Calculated properties

Crystal & Symmetry & System & Functional & Remark & Result \\
\hline
Mg3ZnIn2 & P-62m & (010) surface, 9.9 Å film & GGA-PBE & - & E$_{vac}$ − E$_{F}$ 3.63 eV \\
TaNbVN3 & R3 & - & LAK & - & density of states within about 0.4 eV of the Fermi energy 0.076 states/eV per atom \\
ordered In$_{0.2}$Ga$_{0.4}$Al$_{0.4}$As & Cm, no. 8 & neutral arsenic monovacancy (next to 1 Al and 3 In), 30-atom host supercell, chemical potentials taken from the elemental phases & DFT-LDA & doubtful: it includes the strain energy of another functional's geometry & E$_{form}$ 2.32 eV \\
VNbBi$_{2}$O$_{8}$(1 0 0) surface & I-4m2, no. 119 & 7.4 Å thin film & r²SCAN & - & avg. NN distance r$_{NN}$ 1.856 Å; geometric slab thickness excluding atomic radii 6.282 Å; minimum interatomic distance 1.659 Å \\
SnHfS$_{2}$Se$_{2}$ & P2/m, no. 10 & ultrathin sheet, layer count 1 & HSE & - & ionization energy 6.27 eV \\
CsOs2O6 & I41/amd & neutral Cs vacancy, 36-atom cell & r²SCAN & - & mean outward relaxation of the nearest neighbours around the defect 0.040 Å; maximum host-atom displacement Δr$_{max}$ 0.149 Å \\
MoSeTe & P2$_{1}$/m, no. 11 & ultrathin sheet, 2 ML & GGA-PBE & - & density of states within about 0.2 eV of the Fermi energy 0.335 states/eV per atom \\
α-quartz-type gallium(III) arsenate & - & - & GGA-PBEsol & - & calculated band gap E$_{g}$ 3.18 eV \\
ordered Mg$_{0.75}$Cd$_{0.25}$I$_{2}$ & - & ultrathin sheet & PBE+D4 & - & calculated band gap E$_{g}$ 2.44 eV \\
ScCu2InO4 & P-3m1 & neutral O vacancy (site 2 of 2), 32-atom cell & DFT-LDA & - & maximum host-atom displacement Δr$_{max}$ 0.328 Å \\
AlIn$_{2}$Sb$_{3}$ & P3m1, no. 156 & neutral aluminum monovacancy, 24-atom host supercell, chemical potentials taken from the elemental phases & r2SCAN+D4 & doubtful: it includes the strain energy of another functional's geometry & E$_{form}$ 2.61 eV \\
ordered Mg$_{0.25}$Zn$_{0.25}$Cd$_{0.25}$Hg$_{0.25}$Se & Pm, no. 6 & - & GGA-PBE & - & CBM effective mass 0.07 m_e \\